crystal	symmetry	system	theory	remark	surface formation energy [J m-2]
Ni3Sn	P6_3/mmc	(21-30) surface plane, NSP calculation	r²SCAN	-	1.68
La3Rh2	R-3	(0001) surface plane	r²SCAN	-	0.82
Ti5Si2Sb	I4/mcm	(114) surface	PBEsol	-	2.03
Li4LaP2	R-3m	(10-17) surface plane	r²SCAN	-	0.77
ScNiCu	Imma	(101) surface, no spin	r²SCAN	-	1.76
BaRhAs2	Cmcm	(001) surface plane	r2SCAN+rVV10	-	0.82
BiTeSe4	P2/m	(10-2) surface plane	r2SCAN+rVV10	perhaps lowered by a distortion	0.25
Lu7Bi8MnO32	C2	(1-11) surface	r²SCAN	-	1.03
V6O11	P-1	(011) surface	r2SCAN+U+rVV10	-	1.31
Ti4BeN2	Cmcm	(001) surface	PBEsol	-	2.67
CaBiTaO5	Pbca	(011) surface plane	r²SCAN	perhaps lowered by a distortion	0.89
ZrNi2Si2	I4/mmm	(104) surface, no spin	r²SCAN	-	1.98